Calculated properties

crystal  functional  remark  result
amorphous Al62Si38 oxynitride with 43% N  r2SCAN with HSE06's shift  a learned potential made the glass  calculated optical gap E_opt from Tauc extrapolation 5.03 eV; RI at 633 nm 1.801
amorphous Ge23Sb18Se59  r2SCAN with HSE06's shift  a learned potential made the glass; this method failed a lab check: Tauc gap, between like materials  calculated optical gap E_opt from Tauc extrapolation 1.25 eV